[harmonic transition-state theory on r2SCAN+rVV10//rev-vdW-DF2] the reaction CH3CHCH2* → CH3CCH2* + H* on Al-terminated Ni2Al3(10-11) (remark: the same calculation in rev-vdW-DF2 missed its lab check on barriers): log10 of the forward rate coefficient in s⁻¹ at 200 °C = 1.1, log10 of the forward rate coefficient in s⁻¹ at 300 °C = 3.2, log10 of the forward rate coefficient in s⁻¹ at 400 °C = 4.7, log10 of the site-normalized backward rate constant in s⁻¹ at unit coverages, 300 °C = 5.0, log10 of the reaction probability per gas-surface collision at 300 °C = -0.3
[HISS] C on Ga's site with added H near the interface of SiO2 on the polar faces of GaN, d = 3.7 Å into GaN, interface 1: Ga-polar GaN(0001)/SiO2 (remark: one site in one model; not checked against measurements): dissociation energy for release of a free H atom, defect charge q = 0 in both initial and final states = 3.80 eV, binding energy with respect to free atomic hydrogen for a Fermi level at the GaN conduction-band edge (positive means favourable) = 3.38 eV
[harmonic transition-state theory on RPBE//rev-vdW-DF2] the reaction Rh(cod)(Cp)* → Rh(Cp)* + cod* on Rh(211) precovered with 11.2 H per nm², 1.78 nm² cell, cod: 1,5-cyclooctadiene (remark: an adsorbate's ring lies on the surface, and has nearly left its metal; DFT didn't follow the whole path; may be too fast, as any rise to the separated fragments isn't counted; the reactant is unbound in this method, so this means little): log10 of the forward rate coefficient in s⁻¹ at 200 °C = -8.3, log10 of the forward rate coefficient in s⁻¹ at 300 °C = -4.5, log10 of the forward rate coefficient in s⁻¹ at 400 °C = -1.9
[r2SCAN+rVV10] a single Mn adatom at a B step (with a triangular microfacet) of Au(111) (remark: this method missed its lab check on barriers; the adatom is metastable, as it's lower once it enters or rearranges the surface): upper-terrace diffusion barrier (hopping) = 0.069 eV, edge-diffusion activation barrier at the lower step edge (hop mechanism) = 0.259 eV, step-down diffusion barrier via the hopping mechanism, relative to the upper-edge site = 0.343 eV, excess energy of the hop-down transition state over the terrace-hop transition state = 0.263 eV, activation energy for step descent via the exchange mechanism, starting at the upper edge = 0.027 eV, additional step-edge barrier for exchange descent, taken as descent saddle energy minus terrace saddle energy = -0.052 eV
[r2SCAN-D4/SMD//B3LYP-D4] HF2⁻-mediated Si–Ge bond scission in the SiGe model cluster Si(GeH3)(SiH3)(OH)-GeH3 in water, 1 M etchant, 3 more waters treated explicitly, associative channel (remark: this method missed its lab check): Gibbs energy change ΔG for forming the prereaction complex from the separated reactants at 25 °C = 12.7 kJ mol⁻¹, free energy of TS1 with respect to the isolated reactants at 25 °C (Si–F formation with 2 H transfers) = 48.3 kJ mol⁻¹, ΔG(INT1, adduct) at 25 °C relative to separated reactants = 31.6 kJ mol⁻¹, G_rel of intermediate 2 after bond scission and attachment of a new group to the center (25 °C, reference: separated reactants) = 43.5 kJ mol⁻¹, Gibbs energy ΔG of the post-reactive complex relative to the reactants at infinite separation (25 °C) = -67.8 kJ mol⁻¹
[r2SCAN ΔSCF] cuprite Cu2O, Zn at the Cu position neighboring Na at the Cu position, charge +1, atom: Na with 2 O at 2.11 to 2.12 Å, part of the defect (remark: such values missed their lab check, which had only other elements): Na 1s XPS chemical shift vs. Na on the Cu site (q = 0) = 0.56 eV, initial-state component of the Na 1s XPS chemical shift, referenced to sodium substituting for copper in the 0 charge state = 0.54 eV, core-hole screening contribution to the Na 1s binding-energy shift with respect to substitutional Na_Cu with charge 0 = 0.02 eV
[PBEsol on HSE06 geometries] GaN, Be at the Ga position neighboring Be at the Ga position, charge -1, spin 1/2, about Cs symmetry, nucleus: N with 1 Be at 1.83 Å and 3 Ga at 1.93 Å, 2.76 Å from the atom with the most spin: isotropic part of the nitrogen-14 hyperfine tensor = 12.2 MHz, ¹⁴N anisotropic hyperfine constant b (A∥ = a + 2b) = 4.26 MHz, quadrupolar coupling constant CQ for nitrogen-14 = -0.56 MHz, atomic spin population (Voronoi partitioning) = 0.084 electrons
[r2SCAN meta-GGA] Ir-site Zn at the [1-10] symmetric tilt Σ3 (111) grain boundary in CsCl-type IrAl, most energetically favourable site, 1 impurity atom per 0.62 nm²: distance between the zinc solute and its closest iridium neighbor = 2.47 angstrom, distance between the zinc solute and its closest aluminum neighbor = 2.54 angstrom, atoms-in-molecules (AIM) charge of the Zn solute atom = -0.24 e, Voronoi cell volume of the Zn solute = 15.0 Å^3
[r2SCAN meta-GGA] ZnO (space group P6_3mc) doped with 5.9×10²⁰ cm⁻³ of I replacing 1.39% of the O atoms, neutral dopants on a regular lattice, r2SCAN cell of the dopant-free crystal, SOC off (remark: the same calculation in HSE06 missed its lab check): optical effective mass for E ∥ c (pure host, rigid bands, equal electron count) = 0.385 m₀, free-carrier optical mass for light polarized perpendicular to c (rigid-band host, equal electron concentration) = 0.401 m₀
[r2SCAN meta-GGA] non-crystalline In-Zn oxide of metal composition In:Zn = 2:1, 13 O atoms (those within 4 Å of the defect) at an O vacancy holding one H (charge +1; as H on metal; the missing O was bonded to 2 In and 2 Zn; nearest metals Zn at 1.8 Å, Zn at 2.0 Å, In at 2.1 Å, In at 3.0 Å and In at 3.7 Å) (remark: not checked against measurements; a learned potential made the glass; includes a lasting rearrangement of the glass; without the cell's charged background, about 0.2 eV higher per unit of positive charge): mean O 1s ΔBE (initial state, same atoms, defective minus defect-free) = 0.14 eV
[DD-PBE0 on HSE06 geometries] BN (F-43m), Si on B's site next to Si on B's site, charge +1, spin 1/2, about C2v symmetry: total spin population on the B atoms = 0.24 electrons, total spin population on the N atoms = 0.34 electrons, total spin population on the Si atoms = 0.43 electrons
[HSE06 hybrid DFT] N on O's site with added F near the interface of amorphous HfO2 on amorphous In2O3, 0.6 Å into the amorphous In2O3 from interface 1 (remark: one site in one model; one charge is only metastable; the glass itself may hold the carrier; its depth differs with its charge; this method missed its lab check): ε(-1/-2) − E_VBM, a-In2O3 = 2.42 eV
[RPBE//r2SCAN+rVV10] a-SiO2, 1.4 free OH per square nanometre, ligand transfer O* + GeF4 → O-GeF3* + F*, which hands F to a top Si atom (originally bonded to 4 O), 1.45 nm² supercell (remark: not checked against measurements; a higher saddle may lie on the way; one patch of a glass that a learned potential made; the saddle covers only a later part of the step; the site is in a strained three-membered ring; the surface is metastable, as it has a lower form): intrinsic activation energy (relative to the adsorbed reactant) = 0.58 eV, TS energy relative to separated reactants = 1.06 eV, overall barrier height, max(Ej − Ei) for state j after state i = 1.06 eV
[HISS] H_i in the interfacial region of Si4O5N2 on Si(001), 8.2 Å within the Si at interface 2, 2 Si bonding partners in the +1 state and 1 Si in the -1 state, EF = VBM(Si), H2 molecule as reference (remark: one site in one model; its depth differs with its charge; not checked against measurements): formation energy for a defect charge of -1 = 2.83 eV
[HSE06 ΔSCF on r2SCAN geometries] amorphous In-Ga-Zn oxide (In:Ga:Zn = 2:1:2), Zn atom (with a share of the trapped electrons; neighbours O at 2.05, 2.07 and 2.13 Å; nearest metal Ga at 2.46 Å; 1.16 Å from the defect) at an O vacancy (charge 0; the missing O was bonded to 1 Ga and 3 Zn; nearest metals Zn at 1.2 Å, Ga at 1.9 Å, Zn at 2.3 Å, Zn at 2.6 Å and Zn at 3.6 Å) (remark: not checked against measurements; a learned potential made the glass): ΔBE(Zn 2p) relative to the Zn mean in the defect-free film = 0.22 eV
[DD-PBE0 on r2SCAN geometries] amorphous SrTiO3 with one added Mg atom, charge +2, Fermi level at the gap centre, ⟨lowest-energy site⟩ averaged over the simulation cells (remark: not checked against measurements; a learned potential made the glass): E_sol (ref. free Mg atom) = -5.05 eV